{"compound": "a regular Ga-O bond near the interface of Al2SiO5 on GaN(0001)", "system": "0.1 Å into the amorphous Al2SiO5 from interface 1, the Ga face, (0001), of GaN against Al2SiO5, total charge 0, reaction: Ga-O + H2 → Ga-H + H-O", "method": "r2SCAN meta-GGA", "remark": "one path at one site in one model; not checked against measurements", "energy of the initial state relative to the neutral site alone and H2 in the gas [eV]": 0.88, "energy of the transition state relative to the neutral site alone and H2 in the gas [eV]": 2.09}
{"compound": "near-interfacial regular Si-O bond in model 2 of the amorphous HfO2/SiO2 stack, both layers being amorphous", "system": "0.7 Å into the amorphous SiO2 from interface 1, total charge 0, reaction: Si-O + H2 → Si-H + H-O", "method": "r²SCAN+rVV10", "remark": "one path at one site in one model; an end point may not be fully relaxed; may include a change elsewhere in the stack; not checked against measurements", "energy of the initial state relative to the neutral site alone and H2 in the gas [eV]": -0.15, "energy of the transition state relative to the neutral site alone and H2 in the gas [eV]": 2.52, "energy of the final state relative to the neutral site alone and H2 in the gas [eV]": 1.89}
{"compound": "non-defective Si-O bond near the SiO2-on-Al0.25Ga0.75N interface (polar faces)", "system": "1.4 Å into the amorphous SiO2 from interface 2, the N face, (000-1), of Al0.25Ga0.75N against SiO2, total charge 0, reaction: Si-O + H2 → Si-H + H-O", "method": "RPBE", "remark": "one path at one site in one model; the bonds that change differ from those named; the reactants have a lower arrangement; not checked against measurements", "energy of the initial state relative to the neutral site alone and H2 in the gas [eV]": 0.26}
{"compound": "oxygen vacancy near the interface between Al2O3 and As-terminated In0.5Ga0.5As(001)", "system": "5.2 Å into the amorphous Al2O3 from interface 1, the upper As-terminated (001) face of In0.5Ga0.5As against Al2O3, total charge 0, reaction: the O vacancy + H2 → 2 H on its cations", "method": "RPBE", "remark": "one path at one site in one model; not checked against measurements", "energy of the initial state relative to the neutral site alone and H2 in the gas [eV]": 0.87, "energy of the transition state relative to the neutral site alone and H2 in the gas [eV]": 1.31, "energy of the final state relative to the neutral site alone and H2 in the gas [eV]": -0.21}
{"compound": "near-interfacial oxygen vacancy in the HfO2/Ge(001) system", "system": "0.4 Å into the amorphous HfO2 from interface 1, the upper (001) face of Ge against HfO2, total charge 0, reaction: the O vacancy + H2 → 2 H on its cations", "method": "HISS", "remark": "one path at one site in one model; the bonds that change differ from those named; not checked against measurements", "energy of the initial state relative to the neutral site alone and H2 in the gas [eV]": 0.09, "energy of the transition state relative to the neutral site alone and H2 in the gas [eV]": 1.82, "energy of the final state relative to the neutral site alone and H2 in the gas [eV]": -0.35}
{"compound": "non-defective Si-O bond near the SiO2-on-GaN interface (polar faces)", "system": "1.4 Å into the amorphous SiO2 from interface 2, the N face, (000-1), of GaN against SiO2, total charge 0, reaction: Si-O + H2 → Si-H + H-O", "method": "r²SCAN+rVV10", "remark": "one path at one site in one model; the bonds that change differ from those named; may include a change elsewhere in the stack; not checked against measurements", "energy of the initial state relative to the neutral site alone and H2 in the gas [eV]": -0.11, "energy of the transition state relative to the neutral site alone and H2 in the gas [eV]": 2.88, "energy of the final state relative to the neutral site alone and H2 in the gas [eV]": 1.64}
{"compound": "O vacancy near the interface of SiO2 on Si0.75Ge0.25(110) at the in-plane lattice constant of Si", "system": "0.1 Å into the Si0.75Ge0.25 from interface 1, total charge 0, reaction: Si-Si + H2 → Si-H + H-Si", "method": "r2SCAN meta-GGA", "remark": "one path at one site in one model; not checked against measurements", "energy of the initial state relative to the neutral site alone and H2 in the gas [eV]": 0.04, "energy of the transition state relative to the neutral site alone and H2 in the gas [eV]": 2.24, "energy of the final state relative to the neutral site alone and H2 in the gas [eV]": -0.17}
{"compound": "V_O defect in the interface region of a-ZrO2 on a-Al2O3", "system": "5.4 Å into the amorphous ZrO2 from interface 1, total charge 0, reaction: the O vacancy + H2 → 2 H on its cations", "method": "HSE06 hybrid DFT", "remark": "one path at one site in one model; the start was held apart, and is no minimum; the H2 is bound to the site; not checked against measurements", "energy of the initial state relative to the neutral site alone and H2 in the gas [eV]": 0.13}
{"compound": "near-interfacial oxygen vacancy in the HfSiO4/Si(001) system", "system": "7.1 Å into the amorphous HfSiO4 from interface 1, the upper (001) face of Si against HfSiO4, total charge 0, reaction: the O vacancy + H2 → 2 H on its cations", "method": "r2SCAN meta-GGA", "remark": "one path at one site in one model; not checked against measurements", "energy of the initial state relative to the neutral site alone and H2 in the gas [eV]": -0.23, "energy of the transition state relative to the neutral site alone and H2 in the gas [eV]": 0.41, "energy of the final state relative to the neutral site alone and H2 in the gas [eV]": -0.73}
{"compound": "ordinary Al–O bond near the interface between the Al2O3 film and the GaN(0001) surface", "system": "1.1 Å into the amorphous Al2O3 from interface 2, the N face, (000-1), of GaN against Al2O3, total charge 0, reaction: Al-O + H2 → Al-H + H-O", "method": "r²SCAN+rVV10", "remark": "one path at one site in one model; not checked against measurements", "energy of the initial state relative to the neutral site alone and H2 in the gas [eV]": 0.65, "energy of the transition state relative to the neutral site alone and H2 in the gas [eV]": 2.42, "energy of the final state relative to the neutral site alone and H2 in the gas [eV]": 2.10}
{"compound": "vacant O site near the interface of SiO2 on 4H-SiC (0001) and (000-1)", "system": "2.6 Å into the amorphous SiO2 from interface 2, the C face, (000-1), of 4H-SiC against SiO2, total charge 0, reaction: Si-Si + H2 → Si-H + H-Si", "method": "r2SCAN meta-GGA", "remark": "one path at one site in one model; not checked against measurements", "energy of the initial state relative to the neutral site alone and H2 in the gas [eV]": 0.04, "energy of the transition state relative to the neutral site alone and H2 in the gas [eV]": 2.05, "energy of the final state relative to the neutral site alone and H2 in the gas [eV]": -1.27}
{"compound": "regular network Al-O bond near the interface of a-SiO2 with an a-Al2O3 overlayer", "system": "0.1 Å into the amorphous Al2O3 from interface 2, total charge 0, reaction: Al-O + H2 → Al-H + H-O", "method": "r²SCAN+rVV10", "remark": "one path at one site in one model; the bonds that change differ from those named; not checked against measurements", "energy of the initial state relative to the neutral site alone and H2 in the gas [eV]": 0.38, "energy of the final state relative to the neutral site alone and H2 in the gas [eV]": 1.28}